Calculated properties

formula & symmetry & case & method & remark & result \\
\hline
wurtzite AlN & P63mc & Ca on Al's site next to Zr on Al's site, charge 0 & r2SCAN & - & net Bader charge of one nitrogen atom located 1.4 Å from the centre of the defect -2.06 e; net Bader charge of one nitrogen atom located 2.1 Å from the centre of the defect -2.21 e; N Bader charge averaged over 2 atoms located 2.7 Å from the center of the defect -2.31 e; N Bader charge averaged over 2 atoms located 3.2 Å from the center of the defect -2.19 e; net Bader charge of one nitrogen atom located 3.7 Å from the centre of the defect -2.32 e; net Bader charge of one aluminum atom located 3.8 Å from the centre of the defect 2.39 e \\
GaN & - & N vacancy defect adjacent to a Cd-on-Ga substitution (VN–CdGa), charge 0, atom: N with 3 Ga at 1.90 to 1.91 Å and 1 Cd at 2.24 Å, 2.2 Å from the defect & r2SCAN & the vacancy's electrons may be shared out unevenly & N Bader charge q (ground state) -1.58 e; Δq_Bader(N) relative to the pristine bulk 0.03 e \\
bare β-Si3N4 (0001) surface & - & surface N atom (bonded to 3 Si; 0.4 Å below the adsorbate-free surface's top heavy atom) beside reacted CHF3 (split into CHF (on N) and 2 × F (on Si)), surface coverage 0.67 nm⁻² & r2SCAN on r2SCAN+rVV10 geometries & the surface is metastable, as it has a lower form; other products may be lower & ground-state q_Bader(N) -2.17 e; Bader charge on core-ionised N, counting the hole's positive charge -1.67 e \\